First-principles data

Compound; Symmetry; Method; Volume [Å³ per atom]
MgW2O6; P-31m; PET-OMAD-S (machine-learned potential); 11.2